When NaCaBi (P63/mmc) is calculated with r2SCAN+rVV10, the density is 5.12 g cm⁻³, the decomposition energy ΔEd (compound minus competing phases) is 11 meV atom⁻¹, the cohesive energy (E_coh) is 2.79 eV per atom and the electronic DOS g(EF) is 0.00 per eV per atom. When KCu2As2 (I4/mmm) is calculated with rev-vdW-DF2, the density is 5.54 g cm⁻³ and the electronic DOS g(EF) is 0.30 per eV per atom. We ran r2SCAN on perovskite CaTiO3 (Pnma) and found that its calculated EP at the smallest direct gap is 0.55 eV. We ran isotropic Eliashberg theory in r2SCAN on RaNbO3 (Pm-3m) and found that its r2SCAN superconducting transition temperature from isotropic Eliashberg theory is 0.0 K. When CsScF3 (P6_3/mmc) is calculated with r2SCAN+rVV10, the density is 4.26 g cm⁻³, the decomposition energy ΔEd (compound minus competing phases) is 223 meV atom⁻¹, the cohesive energy (E_coh) is 4.89 eV per atom and the electronic DOS g(EF) is 0.48 per eV per atom. When GaAlSb2 (Pmc2_1) is calculated with r2SCAN+rVV10, averaged at 300 K, the direction-averaged hole mass is 0.48 m_e. When AlSnF5 (Immm) is calculated with r2SCAN, the ε∞ is 2.50, the lowest zone-center optical phonon frequency is -32 cm-1 and the maximum phonon frequency ω_max at Γ (with NAC) is 757 cm-1. We ran HSE06 on LuCuCd2Se4 (Pnma) and found that its calculated VBM–CBM gap is 1.7 eV. We ran r2SCAN on Li4Cu2NiO5 (C2/m) and found that its site magnetic moment (max.) is 1.57 μ_B and its magnetisation μ0M is 0.00 T. When rock-salt ScC (Fm-3m) is calculated with r2SCAN, the average volume per atom is 13 A^3/atom. We ran anisotropic Eliashberg theory in r2SCAN on La3Mg2In (P-3m1) and found that its anisotropic Eliashberg Tc (r2SCAN) is 2.1 K. When SrZnH (Pnma) is calculated with r2SCAN+rVV10, the magnetic moment is 0.0 μB/atom. When AgZnInSe3 (Cm) is calculated with r2SCAN+rVV10, the density is 5.64 g cm⁻³, the decomposition energy ΔEd (compound minus competing phases) is 18 meV atom⁻¹ and the cohesive energy (E_coh) is 3.19 eV per atom. We ran r2SCAN on Hg3Tl (Pm-3m) and found that its density is 12.25 g cm⁻³, its decomposition energy ΔEd (compound minus competing phases) is -3 meV atom⁻¹, its cohesive energy (E_coh) is 0.90 eV per atom and its electronic DOS g(EF) is 0.28 per eV per atom. When NbO2Cl (Pnma) is calculated with PBE+D3, the density is 3.60 g cm⁻³. We ran PBEsol on CrB-type TiB and found that its resistivity of a square wire of width 8 nm at 300 K is 13.0 μΩ cm. When LiCu3S8 (C2/m) is calculated with r2SCAN, the principal plasma energy ratio ħω_p,mid/ħω_p,max is 0.90, the average interband ε2 from 800 to 2500 nm is 13.4, the average C_abs/V of a small sphere in water (λ = 700–1350 nm) is 19.1 μm² per μm³ and the average C_abs/V of a small sphere in water (λ = 400–700 nm) is 24.0 μm² per μm³. When YBiTe6 (Amm2) is calculated with r2SCAN+rVV10, for the best-conducting or the mean polarisation, the lowest plasmon energy (best-conducting or mean polarization) is 16.58 eV. When Ba2BiNbO6 (R-3) is calculated with r2SCAN, the Fröhlich polaron mass for electrons is 0.880 m_e, the Fröhlich coupling constant for electrons is 2.06, the electron Fröhlich polaron binding energy E_pol is 145.5 meV, the mean LO-phonon energy ELO is 69 meV and the electronic dielectric constant used for the polaron calculation is 5.48. We ran r2SCAN+rVV10 on MgBe2Cl6 (C2/c) and found that its calculated smallest direct band-gap energy Eg,dir is 6.25 eV. We ran phonons alone in r2SCAN, at 300 K on L12 TiPt3 (Pm-3m) and found that its electronic mean free path ℓ at T = 300 K calculated with r²SCAN is 45.9 nm. We ran r2SCAN+rVV10 on aphthitalite (K3Na(SO4)2) (remark: without LO-TO splitting) and found that its highest phonon wavenumber at q = 0 (without LO–TO splitting) is 1223 cm-1. We ran r2SCAN on Y4Pt3 (I-43d) and found that its magnetic moment is 0.0 μB/atom. When zinc-blende HgSe (F-43m) (temperature: 300) is calculated with a constant relaxation time in r2SCAN with spin-orbit coupling, the undoped Seebeck coefficient at 300 K is -51 μV/K. We ran r2SCAN on the (210) surface plane of TaNiB2 (Pnma) (ISPIN = 1) and found that its WF is 4.7 eV. When Mg4Rh6AlP6 (Im-3m) is calculated with a learned potential, at 300 K with vibrations, on a structure that the potential relaxed and DFT didn't, the mean atomic volume at T = 300 K from a machine-learned force field with lattice vibrations is 14.61 A^3/atom. When HgPSe2S (P-1) is calculated with r2SCAN, the electron effective mass for density of states calculations is 0.60 m_e, the electron effective mass in the lightest direction is 0.24 m_e, the m*e along the heaviest axis is 1.22 m_e, the energy of the next band above the CBM at the same k-point, relative to the CBM is 0.60 eV, the valence-band DOS effective mass is 1.45 m_e and the effective hole mass mh* along the direction of smallest mass is 0.54 m_e. When ZnMnO3 (R-3) is calculated with r2SCAN+U, the formation enthalpy is -1.8 eV per atom. We ran r2SCAN on Li2MgPb (F-43m) and found that its calculated VBM–CBM gap is 0.0 eV. We ran r2SCAN+rVV10 on NaAgTe (Pnma) and found that its mean refractive index change per unit pressure is 4.24 10⁻³ per GPa, its largest stress-optical coefficient is 56.52 per TPa, its largest longitudinal-mode acousto-optic figure of merit is 8.47 10⁻¹⁵ s³/kg and its highest value of the Brillouin figure n⁷p²/(ρv) is 557 10⁻⁹ m² s/kg. When BaSn2Bi (Cmcm) is calculated with r2SCAN, the formation enthalpy is -0.5 eV per atom. We ran r2SCAN on Ta2ReB2 (P4/mbm) and found that its density is 15.89 g cm⁻³, its decomposition energy ΔEd (compound minus competing phases) is -37 meV atom⁻¹, its cohesive energy (E_coh) is 7.94 eV per atom and its electronic DOS g(EF) is 0.29 per eV per atom.